Computed values

[r2SCAN] antifluorite K₂S: hole self-trapping energy = 0.38 eV, depth of the self-trapped hole's level = 0.92 eV
[TASK] lithium beryllium phosphide (LiBeP) [P4/nmm, #129]: computed excess of the least direct gap over the band gap in TASK = 0.45 eV
[r2SCAN+rVV10] kermesite (Sb2OS2) [P-1]: density = 4.83 g/cm³, energy above competing phases = -5 meV/atom, cohesive energy = 3.62 eV/atom; vs measured: density = 4.68 g/cm³ (kermesite, specific gravity)
[r2SCAN] LuTa₈Ru intermetallic [P4/nmm, #129]: net moment = 0.00 μB/atom
[PBE] (331)-oriented CaF2-type FeSi₂ surface (remark: perhaps lowered by a distortion): surface energy = 1.41 J/m2
[r2SCAN+rVV10] thallium palladium sulfide (TlPd₂S₃) [R3̄m, #166]: volume = 21.3 Å³/atom
[RPBE] ruthenium iridium phosphide (Ru₃Ir₅P₄) [P4̄3m, #215], (100) surface plane: adsorption energy of N by RPBE = -0.78 eV, adsorption energy of O by RPBE = 0.22 eV, adsorption energy of N less that of O by RPBE = -1.01 eV
[r2SCAN] LiNb2O4 [P-3m1]: energy of formation = -2.53 eV/atom
[r2SCAN] Ce3Ni2B2N3 [I4/mmm]: energy of formation = -1.23 eV/atom
[r2SCAN] SrNi₃CuZn intermetallic [P6̄m2, #187], (101̄0) surface plane: barrier to splitting gaseous NH3 in r2SCAN = 0.00 eV, barrier to splitting adsorbed NH3 in r2SCAN = 0.32 eV, transition-state energy for splitting NH3 in r2SCAN = -0.32 eV, adsorption energy of whole NH3 in r2SCAN = -0.64 eV, energy of NH3's fragments side by side in r2SCAN = -1.80 eV
[VASP (RPBE)] −1.7% strained Rh₃Ni/Ru(0001) surface at 230 °C: d-band centre = -1.86 eV, lowest exchange energy with the second layer = 0.28 eV, CO adsorption energy = -1.47 eV, C-O stretch of atop CO = 2033 cm⁻¹
[PBE] barium gold silicide (BaAuSi) [P6̄m2, #187], (112̄0) surface plane: surface energy = 0.69 J/m2
[r2SCAN] LiNiF4 [C2/m]: largest atomic moment = 0.87 μB, magnetisation = 0.00 T, lead of parallel spins over the best other order = -6 meV per magnetic atom
[r2SCAN] Pr₂ThAl₄ intermetallic [Immm, #71] (remark: 4f moments left out): net moment = 0.15 μB/atom
[r2SCAN] TbNi₂B₂C [I4/mmm, #139]: energy of formation = -0.57 eV/atom
[VASP (PBE)] Cu on Cu(100), at 400 K and 2 ML/s: terrace barrier = 0.547 eV, log10 of the islands per cm² = 12.61, seed left bare at 1 ML = 27.0 %, atoms swapped into the seed = 0.0 %
[r2SCAN+rVV10] barium silicide (Ba₂Si) [Pnma, #62]: net moment = 0.00 μB/atom
[RPBE] Pd₂In₃Sn intermetallic [Pn3̄m, #224], (111) surface plane (remark: relaxed again to a volume 8% larger than its try's): adsorption energy of C by RPBE = 4.57 eV, adsorption energy of CH3 by RPBE = 0.92 eV, adsorption energy of C less that of CH3 by RPBE = 3.65 eV
[r2SCAN+rVV10] Ba₂Bi intermetallic [I4/mmm, #139], (101) surface plane: surface energy = 0.52 J/m2
[r2SCAN+rVV10] rubidium sodium sulfide (RbNaS) [P4/nmm, #129]: energy of formation = -1.30 eV/atom
[r2SCAN] magnesium zirconium hydride (Mg₆Zr₂H) [P3m1, #156]: volume = 20.7 Å³/atom
[r2SCAN] ScInSi [Cmcm]: net moment = 0.00 μB/atom
[r2SCAN] radium scandium oxide (Ra₂Sc₂O₅) [P4/mmm, #123]: volume = 16.4 Å³/atom
[B3LYP-D3(BJ) saddle energies with OrbMol vibrations in transition-state theory] GeH3(OMe), 200 °C: log10 of the selectivity for oxide = 2.30